DFT results

DFT (PBEsol) predicts that SnZn4Se5 (space group I-4m2) has a CBM effective mass of 0.39 mₑ.
MS-PBEl gives MgNi5 (space group P-62m) (remark: doubtful: it includes the strain energy of another functional's geometry) an E_f of 0.0 eV atom⁻¹.
DFT (PBEsol) predicts that AgCu (space group P2_1/m) has a mean atomic volume of 14 Å³ per atom.
PET-OMat-S (machine-learned potential) predicts that LuZrBi (space group P4/nmm) has a lowest ω_opt(Γ) (< 0 if imaginary) of 51.58 1/cm.
DFT (PBEsol) predicts that WNi7 (space group I4/mmm) has a mean atomic volume of 11 Å³ per atom.
DFT-LDA gives molybdenum diarsenide (space group C2/m) (biaxial ε_∥ = +3.6%, (001) plane) a D(E) averaged from about 0.2 eV below to about 0.2 eV above E_F of 0.494 states/eV per atom.
hybrid DFT (HSE06) predicts that RuRhCo2Al4 (space group I4/mmm) (biaxial ε_∥ = -1.5%, (001) plane) has a mean atomic volume of 12 Å³ per atom.
DFT-LDA predicts that cesium metaarsenite (space group P3_121) has an E_f of -1.6 eV atom⁻¹.
PET-OMAD-S (machine-learned potential) gives ZnPb3S4 (space group R-3m) an E_f of -0.5 eV atom⁻¹.
vdW-DF3-opt1 predicts that LaCuGe (space group P-6m2) (biaxial ε_∥ = -0.75%, (0001) plane) has a lowest ω_opt(Γ) (< 0 if imaginary) of 94.97 1/cm.
r²SCAN+D3(BJ) gives hexagonal Sb2Te (under uniaxial strain of +1.5% in the [11-20] direction) an average Poisson strain of -0.585 %.
hybrid DFT (HSE06) gives NiSn2 (space group I4/mcm) (remark: doubtful: it includes the strain energy of another functional's geometry) an E_f of -0.1 eV atom⁻¹.
ωB97X gives Mg2Hg2SSe3 (space group P3m1) a computed lowest direct bandgap of 5.265 eV.
RPA@r²SCAN gives AgLiWO4 (space group I-4) (remark: doubtful: it includes the strain energy of another functional's geometry) an E_f of -1.8 eV atom⁻¹.
vdW-DF-cx gives CdCoF5 (space group Immm) (+2.4% shear strain between [010] and [001]) a D(E) averaged from about 0.2 eV below to about 0.2 eV above E_F of 0.754 states/eV per atom, a spin polarization near E_F of -74.37 % and a largest atomic spin magnetic moment of 2.770 Bohr magnetons.
hybrid DFT (HSE06) gives Ba2PdNiSb2 (space group P-6m2) a D(E) averaged from about 0.2 eV below to about 0.2 eV above E_F of 0.559 states/eV per atom, a spin polarization near E_F of -38.64 % and a largest atomic spin magnetic moment of 0.200 Bohr magnetons.